MACE-MPA-0 (machine-learned potential) gives orthorhombic W2TaN3 [No. 38] (+3% biaxial strain in (100), no Poisson relaxation) an elastic strain energy of 47.63 meV/atom and a mean biaxial stress (tension positive) of 21.56 GPa.
Stillinger-Weber (force field) predicts that a 2D slab of WSeTe (uniaxial ε = +1% along the shortest lattice translation) has an elastic strain energy of 1.071 meV/atom and a σ_2D (uniaxial, tensile positive) of 1.008 N/m.